First-principles data

In-Ga-Zn oxide (amorphous, 5:1:3 metal atomic ratio), O atom (of a hydroxyl; neighbours In at 2.09 Å (which has 6 O), In at 2.15 Å (6 O); H at 1.002 Å; 1.0 Å from the defect) at interstitial H (charge +1; as a hydroxyl; nearest metals In at 2.5 Å, In at 2.5 Å, In at 3.0 Å, In at 3.0 Å and In at 3.0 Å)
functional: HSE06 on r²SCAN geometries
remark: such values missed their lab check; a learned potential made the glass
¹⁷O NMR quadrupolar coupling parameter C_Q: 5.54 MHz
EFG asymmetry parameter η: 0.55

hydrogenated amorphous silicon carbonitride (SiCN:H) with 21% H (modelled as Si46N32C26H28), reaction Si-N + NH3 → Si-NH2 + H-N of one molecule with one Si-N bond, at one 1.79 Å bond picked for a low transition state and for a low product, with the attacked Si bonded to 1 H and 3 N, and the leaving N to 3 Si at angles of 89° and 120° to the bond
functional: PBE0-D3(BJ) on r²SCAN+rVV10 geometries
remark: the glass is a bond-switching model; this glass's gap and easiest reactions may be those of defects
calculated E<sub>g</sub>(Γ) before the molecule arrives: 3.19 eV
calculated cell bandgap at the Γ point with the molecule adjacent, prior to reaction: 3.12 eV

OH/TiN(111) (Ti-terminated, clean), coverage 1.08 per nm², intact
functional: rev-vdW-DF2
remark: at best metastable, as a reacted form is lower in r2SCAN+rVV10
shortest O_ads–Ti_surf bond distance: 2.13 angstrom

amorphous InGaZnO<sub>4</sub>, O atom (bonded to 2 In and 1 Ga; 3.07 Å from the defect) at an O vacancy (charge +2; the missing O was bonded to 1 In, 2 Ga and 1 Zn; nearest metals Ga at 2.2 Å, Ga at 2.2 Å, In at 2.3 Å, Zn at 2.7 Å and In at 3.3 Å)
functional: LAK on r²SCAN geometries
remark: such values missed their lab check; a learned potential made the glass
¹⁷O NMR quadrupolar coupling parameter C_Q: 2.52 MHz

alpha-quartz silicon dioxide, pair made of an oxygen vacancy defect and a silicon vacancy defect, net spin 1 μB at charge +1 and 0 μB at charge 0
functional: r²SCAN
remark: one charge is never the lowest (negative U); from an extrapolated curve; such barriers missed their lab check, and real ones can be far lower
classical barrier for hole capture at charge state 0 (configuration-coordinate diagram): 0.16 eV
Marcus activation energy for hole capture by the defect in charge state 0: 0.21 eV

InGaZnO<sub>4</sub> (space group R3m) with 6.25% Be substitution on the Zn sublattice (7.7×10²⁰ cm⁻³), crystal with Ga and Zn in separate layers, periodic array of neutral dopants, at the undoped r2SCAN lattice, no spin-orbit coupling
functional: TASK on r²SCAN geometries
remark: the same calculation in HSE06 missed its lab check
calculated bandgap shift upon doping, measured between the host-like band edges: 0.035 eV

ring opening of adsorbed cyclo[C(C)CCHCHCH] to CCHCHCHCC* on Ir(111)
functional: RPBE//rev-vdW-DF2
remark: not checked against measurements
energy of reaction with all species adsorbed separately: -0.51 eV

(100)-(2×1) Si<sub>0.5</sub>Ge<sub>0.5</sub> with a single H on each dimer atom, having adsorbed 3.3 HCl per nm², reaction HCl(g) → HCl(surface, split or whole), 1.23 nm² cell
functional: RPA@PBEsol//r²SCAN+rVV10
remark: r2SCAN+rVV10 missed its lab check on metals; a rebuilt layer, which a real surface needn't reach; one random arrangement of the alloy
mean reaction energy between zero coverage and this coverage: -0.71 eV

platinum (Pt) in Fm-3m, coherent twin interface on the (111) plane, under 2% compressive biaxial strain in the plane
functional: RPBE on r²SCAN geometries
remark: not checked against measurements
fault energy per unit area: 99.7 mJ/m²

cyclo[CCHCHCHCHCH] adsorbed on Mo/N-terminated β-Mo2N(001)
functional: optB88-vdW//rev-vdW-DF2
remark: the same calculation in rev-vdW-DF2 missed its lab check
ΔE<sub>f</sub> [CH<sub>4</sub>(g)/H<sub>2</sub>(g) reference]: 4.75 eV

(31-44) twin boundary in WC-type TaN
functional: RPBE
remark: not checked against measurements; a lower structure may exist; the cut leaves faces that lie above the crystal's plain ones
W<sub>sep</sub>: 3.16 J/m²

sinoite (disilicon dinitride oxide), pair made of oxygen on the nitrogen site and interstitial hydrogen, charge -1, spin 1/2, about C1 symmetry, nucleus: N with 3 Si at 1.72 to 1.81 Å, 3.58 Å from the atom with the most spin
functional: r²SCAN on HSE06 geometries
remark: this charge is never the stable one
C<sub>Q</sub>(¹⁴N): -2.36 MHz
spin-up minus spin-down electron count in the atom's Voronoi cell: 0.029 electrons

wurtzite GaN with Yb on 25% of the cation sites, stress-free, one quasi-random Ga36Yb12N48 cell
functional: r²SCAN+rVV10
density: 7.264 g/cc
effective polar phonon frequency perpendicular to c: 515 cm⁻¹
effective polar phonon frequency parallel to c: 451 cm⁻¹

gaseous Si(O)MeCl, name: chloro(methyl)oxosilicon
functional: CCSD(T)//ωB97X-D3(BJ)
remark: not checked against measurements
vertical IP: 10.78 eV
adiabatic ionisation energy: 10.22 eV
adiabatic electron affinity: 1.04 eV
anion VDE: 2.13 eV

(111)-oriented silicon with H termination (1 H per surface Si), reaction Si-H* + AlCl3 → Si-AlCl2* + HCl (ligand exchange on a hydrogen-ended surface), 1.15 nm² cell
functional: RPBE//r²SCAN+rVV10
remark: not checked against measurements
ΔE‡ relative to the adsorbed reactants: 1.61 eV
ΔE‡ relative to separated reactants: 1.63 eV
E<sub>a</sub>,rev (from adsorbed products): 0.49 eV
overall kinetic barrier (largest E<sub>later</sub> − E<sub>earlier</sub> over all pairs of states, counting desorption): 1.63 eV

substrate-free Hf<sub>0.5</sub>Zr<sub>0.5</sub>O<sub>2</sub> film with a thickness of 6 cation layers, cut parallel to the (100) plane of the polar Pca21 crystal, polar axis c, Hf and Zr in alternate planes, 1×2 cell, bare, doped with 2 La for Hf and 1 O vacancy per 51 Å² cell, dopants in the second cation layer at the face with the lower vacuum level before doping
functional: r²SCAN+rVV10
remark: not checked against measurements
reaction energy for La doping that consumes hexagonal La<sub>2</sub>O<sub>3</sub> and yields monoclinic HfO<sub>2</sub>: 0.746 eV per La
vacuum-level shift on doping at the face where the level was initially higher minus that at the face where it was initially lower: 0.88 eV